Computed values

* BeAgKF5 in No. 15: a study of an altermagnet's splitting in HSE06 (with r2SCAN's k-mesh correction) (remark: from a coarse k-mesh) HSE06-calculated average altermagnetic (AM) splitting of opposite-spin bands 0.057 eV
* CrCuO4 in No. 63: a test of r2SCAN's magnetic order (no splitting calculated) HSE06-calculated average altermagnetic (AM) splitting of opposite-spin bands 0.000 eV
* CoLi2S2 in No. 24: a study of an altermagnet's splitting in HSE06 (with PBEsol's k-mesh correction) (remark: from a coarse k-mesh) HSE06-calculated average altermagnetic (AM) splitting of opposite-spin bands 0.036 eV
* CoFe2O2F4 in P21: a test of r2SCAN+U's magnetic order (no splitting calculated) HSE06-calculated average altermagnetic (AM) splitting of opposite-spin bands 0.000 eV
* FeO(OH) in Fdd2: a study of an altermagnet's splitting in HSE06 (with r2SCAN's k-mesh correction) HSE06-calculated average altermagnetic (AM) splitting of opposite-spin bands 0.096 eV
* Fe2CuNaS4 in No. 8: a study of an altermagnet's splitting in HSE06 (with r2SCAN's k-mesh correction) (remark: from a coarse k-mesh) HSE06-calculated average altermagnetic (AM) splitting of opposite-spin bands 0.100 eV
* MnPrGeO5 in No. 2: a test of r2SCAN+U's magnetic order (no splitting calculated) HSE06-calculated average altermagnetic (AM) splitting of opposite-spin bands 0.000 eV
* PtCo2Mg4O8 in No. 139: a study of an altermagnet's splitting in HSE06 (with r2SCAN+U's k-mesh correction) (remark: from a coarse k-mesh) HSE06-calculated average altermagnetic (AM) splitting of opposite-spin bands 0.062 eV
* CuCl2 in No. 15: a study of an altermagnet's splitting in HSE06 (with r2SCAN's k-mesh correction) (remark: from a coarse k-mesh) HSE06-calculated average altermagnetic (AM) splitting of opposite-spin bands 0.037 eV
* NiTeO4 in No. 88: a study of an altermagnet's splitting in HSE06 (with r2SCAN's k-mesh correction) (remark: from a coarse k-mesh) HSE06-calculated average altermagnetic (AM) splitting of opposite-spin bands 0.037 eV
* Mn2LiCsP2 in No. 129: a study of an altermagnet's splitting in HSE06 (with r2SCAN+rVV10's k-mesh correction) (remark: from a coarse k-mesh) HSE06-calculated average altermagnetic (AM) splitting of opposite-spin bands 0.101 eV
* FeCaSiO5 in No. 15: a study of an altermagnet's splitting in HSE06 (with r2SCAN's k-mesh correction) (remark: from a coarse k-mesh) HSE06-calculated average altermagnetic (AM) splitting of opposite-spin bands 0.055 eV
* Mn2FeF6 in P42/mnm: a study of an altermagnet's splitting in HSE06 (with r2SCAN+U's k-mesh correction) (remark: from a coarse k-mesh) HSE06-calculated average altermagnetic (AM) splitting of opposite-spin bands 0.021 eV
* Fe2MnLi3F12 in No. 44: a test of r2SCAN+U's magnetic order (no splitting calculated) HSE06-calculated average altermagnetic (AM) splitting of opposite-spin bands 0.000 eV
* Cr2CsF6 in No. 2: a test of r2SCAN+U's magnetic order (no splitting calculated) HSE06-calculated average altermagnetic (AM) splitting of opposite-spin bands 0.000 eV
* bunsenite (NiO): a test of r2SCAN+U's magnetic order (no splitting calculated) HSE06-calculated average altermagnetic (AM) splitting of opposite-spin bands 0.000 eV
* PtCuO2 in No. 98: a test of r2SCAN's magnetic order (no splitting calculated) HSE06-calculated average altermagnetic (AM) splitting of opposite-spin bands 0.000 eV
* VCaO2 in No. 227: a test of r2SCAN's magnetic order (no splitting calculated) HSE06-calculated average altermagnetic (AM) splitting of opposite-spin bands 0.000 eV
* MnBrCl in No. 31: a study of an altermagnet's splitting in HSE06 (with r2SCAN's k-mesh correction) (remark: from a coarse k-mesh) HSE06-calculated average altermagnetic (AM) splitting of opposite-spin bands 0.073 eV
* TiNa3Cl6 in No. 14: a test of r2SCAN+U+rVV10's magnetic order (no splitting calculated) HSE06-calculated average altermagnetic (AM) splitting of opposite-spin bands 0.000 eV
* rutile-type PdF2 in No. 136: a study of an altermagnet's splitting in HSE06 (with r2SCAN's k-mesh correction) (remark: from a coarse k-mesh) HSE06-calculated average altermagnetic (AM) splitting of opposite-spin bands 0.075 eV
* FeAgCs2Cl6 in No. 225: a test of r2SCAN's magnetic order (no splitting calculated) HSE06-calculated average altermagnetic (AM) splitting of opposite-spin bands 0.000 eV
* rock-salt CoO in Fm-3m: a test of r2SCAN+U's magnetic order (no splitting calculated) HSE06-calculated average altermagnetic (AM) splitting of opposite-spin bands 0.000 eV
* RuLi2O4 in No. 7: a test of r2SCAN's magnetic order (no splitting calculated) HSE06-calculated average altermagnetic (AM) splitting of opposite-spin bands 0.000 eV